Computed values

[GGA-PBE] Cs4BaBr6 (R-3c), +1.2% strain applied along the [11-20] axis: mean transverse strain = -0.349 %
[GGA-PBEsol] NiCuAl2 (Imm2), +0.5% strain applied along the [001] axis (remark: doubtful): mean transverse strain = -0.135 %
[GGA-PBEsol] Ba2ZrSnO6 (P4/mmm), -3% strain applied along the [001] axis: mean transverse strain = 0.717 %
[rev-vdW-DF2] CdI2-type FeBr2, +2% strain applied along the [11-20] axis: mean transverse strain = -0.512 %
[GGA-PBEsol] PtCo2Ni (P3m1), -2.4% strain applied along the [1-100] axis: mean transverse strain = 0.724 %
[GGA-PBEsol] SrPbZrTiO6 (P4mm), -1.5% strain applied along the [001] axis: mean transverse strain = 0.432 %
[GGA-PBEsol] YLuO3 (P63/mmc), -1.2% strain applied along the [0001] axis: mean transverse strain = 0.271 %
[GGA-PBE] YGaAl2N4 (P3m1), -2% strain applied along the [0001] axis: mean transverse strain = 0.560 %
[GGA-PBE] Fe6PtNi5 (P4/mmm), +1.6% strain applied along the [110] axis: mean transverse strain = -0.587 %
[r²SCAN] ThOs2Si2 (I4/mmm), -1.5% strain applied along the [001] axis: mean transverse strain = 0.368 %
[GGA-PBEsol] InAlN2 (P3m1), +1% uniaxial strain along [0001]: mean transverse strain = -0.248 %
[GGA-PBEsol] MnRhGe (P-62m), -3% strain applied along the [1-100] axis: mean transverse strain = 1.229 %